First-principles data

Ca2HfSnO6 (P21/c) | r2SCAN | ΔE_hull 0.0 meV atom⁻¹ | cohesive energy per atom 6.17 eV per atom | ρ 6.27 g/cm³ | heat of formation with spin-orbit effects included -3.079 eV per atom